diamond cubic Si [Fd-3m, cubic], Al–N defect pair (AlSi–NSi), charge -1, spin 1/2, about Cs symmetry, nucleus: Si with 4 Si at 2.35 to 2.36 Å, 5.84 Å from the atom with the most spin, mean of 2 alike by DD-PBE0 on HSE06 geometries => local spin population from Voronoi analysis 0.019 electrons